Simulation summary

Crystal	Space group	Case	Theory	Result
PbSi3	P-4m2	(111) face	r2SCAN	E_surf 0.8 J m⁻²
Mg3NiSi3	C2/m	-	linear response in r2SCAN	λ_ep (r2SCAN, with any SOC correction) 0.42
SrIrP	P213	-	r2SCAN	ρ 8.10 g/cm3; energy above the convex hull of competing phases -138 meV per atom; cohesive energy of the solid 5.23 eV/atom; density of states at the Fermi energy 0.209 per eV per atom
LaMoO3	Pnma	temperature: 300	HSE06	four-phonon scattering fraction for heat-carrying phonons at 300 K (BTE, HSE06) 7.4 %; phonon mean free path at which the normalized cumulative κ_L reaches 0.5 (BTE with HSE06, T = 300 K) 39.0 nm
Sc4Ge3O12	P-1	-	r2SCAN	magnetization M 0.0 μB/atom
CuPt-ordered Ga2AsP	R3m	-	r2SCAN	hole effective mass in the heaviest direction 0.86 m0; separation ΔE between the top valence band and the next lower band at the hole band edge 0.00 eV; smallest separation ΔE_min to the next band for near-edge hole states 0.00 eV; splitting between the spin-up and spin-down valence band maxima 0.00 eV
CdTi2O5	Cmcm	-	r2SCAN+rVV10	magnetization M 0.0 μB/atom
ScIn3O6	R3	-	r2SCAN+rVV10	electron effective mass for density of states calculations 0.29 m0; density of states effective mass of holes m_dh 14.05 m0; smallest vertical gap to the next band up among states near the conduction band edge 2.79 eV; electron effective mass in the lightest direction 0.29 m0; electron effective mass in the heaviest direction 0.32 m0; absolute CBM offset between spin channels 0.00 eV
kotulskite (palladium monotelluride)	-	wavelength: 800, thickness: 10	PBEsol	b* color value (+ yellow, − blue) 14; CIELAB chroma C*_ab 15; flat-surface solar absorptance 26 %; T_vis (daylight, 10 nm thick film) 35 %; hyperbolic bandwidth 0.00 eV; polarization-dependent reflectance difference (800 nm) 14 points
Mg7Ga4	P-6m2	-	r2SCAN	average volume per atom 20 Å³ per atom
V4Ru5Zn	R-3m	-	r2SCAN	formation energy -0.4 eV/atom
Al4GeSb2Te	I-42m	-	r2SCAN+rVV10	K_0 57 GPa
KTlGeS3	C2/m	-	r2SCAN+rVV10	formation energy -0.8 eV/atom
WSbAsO6	Amm2	-	HSE06	magnetization M 0.0 μB/atom
BaW2O6	Pmma	-	HSE06	average volume per atom 14 Å³ per atom
MgMn6Ge6	Cmmm	gap: HSE06, wavelength: 365, period: 100, width: 30, height: 150	Meep, on r2SCAN	wire-grid polarisation extinction ratio for 365 nm light 32.6 dB; WGP transmission T (λ = 365 nm) 65 %
TiTaO4	I41md	-	r2SCAN+U	ρ 7.09 g/cm3; energy above the convex hull of competing phases -46 meV per atom
zirconium monogermanide	Pnma	-	isotropic Eliashberg theory in r2SCAN	T_c from the isotropic Eliashberg equations using r2SCAN with any SOC correction applied 0.0 K
SrPbTeO6	P312	-	r2SCAN	r2SCAN-calculated ε_inf 3.63
Sr2CuCoN2	P42/mnm	-	r2SCAN	formation energy -0.6 eV/atom
Mg2InPN4	Pmn21	-	r2SCAN	r2SCAN-BTE phonon thermal conductivity at 300 K, maximised over all directions 33.28 W/(m K)
Ba3Ag2	I4/mmm	-	r2SCAN+rVV10	magnetization M 0.0 μB/atom
PdSnAs	P21/c	-	r2SCAN	magnetization M 0.0 μB/atom
Fe13O15	P-1	-	r2SCAN+U	calculated E_g (direct) 1.49 eV